Simulation summary

crystal & space group & system & functional & remark & result \\
\hline
ordered Hf$_{0.5}$Ti$_{0.5}$Al$_{3}$ & P$\bar{6}$m2 & - & PBEsol & without LO-TO splitting & top optical phonon 352 cm⁻¹ \\
BaAu$_{2}$Bi$_{2}$ intermetallic & P2$_{1}$/m & same cell size and shape as BaAu$_{2}$Sb$_{2}$ & PBEsol & without LO-TO splitting & top optical phonon 151 cm⁻¹ \\
mercury lead chloride HgPb$_{2}$Cl$_{4}$ & C2/m & - & rev-vdW-DF2 & - & transverse speed of sound in a polycrystal 0.856 km/s; elastic Debye temperature 85.89 K \\
strontium zinc cadmium fluoride SrZnCdF$_{6}$ & P312 & - & GLLB-SC & doubtful & hole mass (harmonic mean over directions) 6.625 m_e \\